Computed values

Calculations on a defect pair of an Al-for-B substitution and a N-on-B antisite in h-BN (charge state +1, total spin S = 1/2, near-C1 symmetry, experimental lattice constants) with DD-PBE0 on HSE06 geometries yield a net spin on all the Al atoms of 0.01 electrons, a net spin on all the B atoms of 0.09 electrons and a net spin on all the N atoms of 0.90 electrons.
Calculations on Au on Ti's site in rutile TiO2 (P42/mnm) (net spin 1 μB at charge 0 and 0 μB at charge -1, in a metastable form at charge 0 and -1) with HSE06 (remark: one charge is never the lowest (negative U); depends on the cell's size; the host also self-traps holes; a lower state was found; such energies were too low in their lab check) yield a vertical emission energy if radiative (hole capture at charge -1) of 0.38 eV and a vertical photoionization energy (hole release from charge 0) of 2.54 eV.
Calculations on an oxygen–silicon divacancy in sinoite (Si₂N₂O) (minimum-energy configuration at every charge state) with r2SCAN (remark: the spin is unsure; the supercell may bias an open shell's anisotropy; not checked against measurements) yield a lowest principal value of the elastic dipole (positive if it expands the crystal) (charge 0) of -1.2 eV, a middle principal value of the elastic dipole (positive if it expands the crystal) (charge 0) of 3.0 eV and a highest principal value of the elastic dipole (positive if it expands the crystal) (charge 0) of 3.9 eV.
Calculations on the reaction SiCH3* → CH3* + Si* on Sc/Si-terminated ScSi(010) (axes c < a < b) with r2SCAN+rVV10//rev-vdW-DF2 (remark: the same calculation in rev-vdW-DF2 missed its lab check) yield an activation barrier from the adsorbed reactant of 0.60 eV.
With r2SCAN on HSE06 geometries, we obtain for Cd on Si's site in alpha-quartz SiO2 (P3221) (charge +1, spin 3/2, about C1 symmetry, nucleus: O with 1 Si at 1.67 Å and 1 Cd at 2.36 Å, 2.78 Å from the atom with the most spin, mean of 2 alike) (remark: a lower, rearranged state exists; in a test radical the isotropic part was over 25% off the all-electron value) an isotropic ¹⁷O hyperfine coupling a of -32.2 MHz and an axial ¹⁷O hyperfine coupling b (A∥ = a + 2b) of -41.0 MHz.
With r2SCAN on HSE06 geometries, we obtain for a defect pair of a Cl-for-C substitution and a Sc-for-Si substitution in 4H-SiC (4H polytype, charge +1, spin 1/2, on the quasi-cubic site of C and the quasi-cubic site of Si, about Cs symmetry, nucleus: Sc with 4 C at 2.06 to 2.36 Å and 1 Cl at 2.49 Å, part of the defect, 4.11 Å from the atom with the most spin) (remark: transition-metal guests' couplings missed their lab check) an isotropic ⁴⁵Sc hyperfine coupling a of 0.64 MHz and an axial ⁴⁵Sc hyperfine coupling b (A∥ = a + 2b) of 0.49 MHz.
Calculations on the reaction Rh(MeCp)(chd)* → Rh(chd)* + (MeCp)* on Rh(211) precovered with 11.2 H per nm² (1.78 nm² cell, chd: 1,3-cyclohexadiene) with r2SCAN+rVV10//rev-vdW-DF2 (remark: the same calculation in rev-vdW-DF2 missed its lab check on clean surfaces' barriers; the slab's lower magnetic state isn't used) yield an energy of the transition state relative to the gas-phase reactant of -2.77 eV.
With r2SCAN, we obtain for a defect pair of a Lu-for-Hf substitution and a Nb-for-Hf substitution in monoclinic HfO₂ (P2₁/c) (minimum-energy configuration at every charge state) (remark: not checked against measurements) a relaxation volume (charge 0) of 1.3 Å³, a slope of the formation energy with tensile biaxial strain in the (001) plane (charge 0) of -20 meV/% and a slope of the formation energy with tensile strain under uniaxial stress along [100] (charge 0) of -6 meV/%.
With r2SCAN ΔSCF on r2SCAN+rVV10 geometries, we obtain for an N atom (in C11H24N3Zr, which has no bond to the surface; bonded to 2 C and Zr; one of 2 alike) of reacted ZrCp(NMe2)3 (turned into C11H24N3Zr (with H from the slab, with no bond to the surface)) on Ru(0001) with 1 ML of H in fcc sites (at a coverage of 0.99/nm²) (remark: not checked against measurements; other products may be lower; the hole is probably overscreened in this small cell; a charge-transfer final state, so the main line may lie higher) a core-level N 1s binding-energy shift (relative to N bonded to 2 C and Zr in gaseous ZrCp(NMe2)3, a mean over 3 such atoms, after adding the adsorbate-free surface's work function) of 1.47 eV and a final-state (screening) part of the N 1s shift (relative to N bonded to 2 C and Zr in gaseous ZrCp(NMe2)3, a mean over 3 such atoms, after adding the adsorbate-free surface's work function) of -1.23 eV.
With ωB97X-D3(BJ), we obtain for the product complex of the gas-phase ligand exchange WO2Cl2 + Al(N(CH3)2)3 → WO2(N(CH3)2)Cl + Al(N(CH3)2)2Cl (singlet) an entropy at 298 K and 1 bar relative to the separated reactants of -186.2 J/(mol K), a W-N distance (additional bond between the two reactants) of 2.20 Å, a W-N Mayer bond order (additional bond between the two reactants) of 0.60, a O-Al distance (additional bond between the two reactants) of 1.80 Å, a O-Al Mayer bond order (additional bond between the two reactants) of 0.81 and a total Hirshfeld charge on the first reactant's atoms of -0.30 e.
Calculations on Mn at the Ir(111)/3C-SiC(111) coincidence interface with Si-terminated SiC (A = 0.77 nm² per solute, coincidence lattice of 4:3 surface meshes, azimuthal rotation 30°, SiC strained by 1.9% and 1.9%) with r2SCAN (remark: not checked against measurements; an idealized interface, with no sites tried inside the SiC; the conductor would break within itself first; includes a transfer of charge that parted faces wouldn't have) yield a free-surface segregation energy from a substitutional site in bulk Ir (negative if bound) (solute on the SiC fracture surface) of 0.86 eV.
With HSE06 ΔSCF on r2SCAN+rVV10 geometries, we obtain for a C atom (in C2H5; bonded to 3 H and C) of reacted AlEt3 (split into C4H10Al (on O) and C2H5 (on Zn)) on hydroxylated w-ZnO(0001) with a bridging OH coverage of 5.6 nm⁻² (at a coverage of 0.92/nm²) (remark: its lab check passed, but had no case like this; the slab has an unscreened polarization field; the slab's own field lowers the top's lines by roughly 0.2 eV against the substrate's; other products may be lower) a core-level C 1s binding energy (from the vacuum level of the adsorbate-free surface, calibrated to one measured line) of 287.59 eV.
With PBEsol on HSE06 geometries, we obtain for Hf on Al's site next to Zn on Al's site in α-Al2O3 (R-3c) (charge -1, spin 1/2, about C1 symmetry, nucleus: Zn with 6 O at 1.91 to 2.25 Å, part of the defect, 2.82 Å from the atom with the most spin) a quadrupole coupling eQVzz/h of ⁶⁷Zn of 17.5 MHz and a net spin on the atom (in its Voronoi cell) of 0.013 electrons.
Calculations on the bound B–vacancy pair, with the vacancy on the N site, in Ti₂CN (I4₁/amd) (6-fold Ti-coordinated B, single C-on-N antisite, vacancy formation counted, reference B₂H₆ minus H₂ for B, pure N for the removed atom) with r2SCAN+rVV10 on rescaled r2SCAN geometries (remark: not checked against measurements) yield a solution energy (without zero-point energy) of 3.10 eV and a solution energy (with zero-point energy from r2SCAN) of 2.78 eV.
Calculations on the aqueous cleavage of the Si-N bond of Si(SiH3)3-NHSiH3 (a cluster model of silicon-rich nitride) by HF with H3O⁺ (explicit solvation by 3 extra waters, 1 molar etchant in preassociated form, associative channel) with B3LYP-D4/C-PCM (remark: this method missed its lab check; ωB97M-V's Si-N barriers are far below those from measured etch rates) yield a Gibbs energy rise at 25 °C (between the two points that set ωB97M-V's barrier) of 27.1 kJ/mol.
With r2SCAN on HSE06 geometries, we obtain for a defect pair of a Mg-for-Al substitution and a H interstitial defect in wurtzite AlN (charge +1, spin 1/2, about Cs symmetry, nucleus: Al with 4 N at 1.87 to 1.91 Å, 1.91 Å from the atom with the most spin) (remark: the isotropic part lacks core polarization) an isotropic ²⁷Al hyperfine coupling a of -22.3 MHz and an axial ²⁷Al hyperfine coupling b (A∥ = a + 2b) of 1.21 MHz.
Calculations on H at an interstitial site in amorphous In-W-Zn oxide (In:W:Zn = 3:1:2 at. ratio) (model 4 (155 atoms/cell)) with r2SCAN + transition-state theory (remark: a learned potential made the glass; the activation energy is too high, to judge by measurements on In-Ga-Zn oxides) yield a log10 of the defect's diffusivity in cm²/s (at 100 °C, Fermi level at the conduction band minimum, with trapping at charge -1) of -22.2, a log10 of the defect's diffusivity in cm²/s (at 200 °C, Fermi level at the conduction band minimum, with trapping at charge -1) of -18.0, a log10 of the defect's diffusivity in cm²/s (at 300 °C, Fermi level at the conduction band minimum, with trapping at charge -1) of -15.2 and a log10 of the defect's diffusivity in cm²/s (at 400 °C, Fermi level at the conduction band minimum, with trapping at charge -1) of -13.3.
Calculations on rock salt ZnO with In on 8.33% of the cation sites and compensating vacancies on 4.17% of the cation sites (stress-free, one quasi-random Zn42In4O48 cell) with HSE06 on r2SCAN+rVV10 geometries (remark: this method missed its lab check) yield a calculated band gap (counting any defect levels) of 2.61 eV.
With r2SCAN, we obtain for a defect pair of a substitutional Sn impurity and a substitutional Zn impurity in c-Si (minimum-energy configuration at every charge state) a transition level above valence band (-1/-2) of 0.73 eV, a pressure coefficient of the transition level's height above the valence band (-1/-2) of 0 meV/GPa and a pressure coefficient of the transition level's depth below the conduction band (-1/-2) of -18 meV/GPa.
With RPBE, we obtain for a defect pair of a P-for-S substitution and a Mo-site vacancy in molybdenite (MoS₂) (P6₃/mmc) (2H polytype, at the measured lattice, charge -3, C1 but nearly Cs symmetry) (remark: the structure may be metastable in r2SCAN) a bond length P-S (at the defect) of 2.099 Å.
With HSE06, we obtain for V_In close to the interface of Al₂O₃ and In-terminated InP(001) (0.2 Å deep in InP, measured from interface 1 (upper cation-terminated (001) face of InP against Al₂O₃), 3 O + 2 P neighbours) (remark: one site in one model; a metastable level; the defect moves or rebonds away from this site; includes a wider rearrangement of the stack; this method missed its lab check) a vertical level above valence band of InP (charge +2 to +1) of 0.89 eV, a relaxation energy after the vertical transition (charge +2 to +1) of 0.87 eV and a mass-weighted displacement ΔQ between the charge states (+2/+1) of 3.9 amu^½ Å.
Calculations on an ordered monolayer of the thiol C2H6S (R-SH → RS* + ½ H2, R = ethyl) on bare Al(111) substrate (surface density 4.84 molecules per nm², 1 in each cell) with BEEF-vdW on rev-vdW-DF2 geometries (remark: not checked against measurements; a thicker slab binds a little more weakly) yield a reaction energy per molecule (from the uncoated surface and the gas, negative if favourable) of -1.06 eV.
With r2SCAN, we obtain for the bound F–vacancy pair, with the vacancy on the N site, in Ta₅N₆ (P6₃/mcm) (F coordinated by 4 Ta and 4 N, vacancy formation energy included, F referenced to F₂ gas and removed N to elemental N) (remark: not checked against measurements; the real crystal is probably full of vacancies, unlike this ideal one) a solution energy (without zero-point energy) of -0.47 eV and a solution energy (with zero-point energy) of -0.45 eV.
Calculations on the reaction Sn(CH3COO)3* + F* + CH3COOH(g) → Sn(CH3COO)4* + HF(g) at a top Sn atom (originally bonded to 6 F) on SnF₄(001) surface (1.65 nm² slab cell) with HSE06-D3(BJ)//r2SCAN+rVV10 (remark: not checked against measurements) yield a reaction energy of the ligand's uptake of -0.20 eV.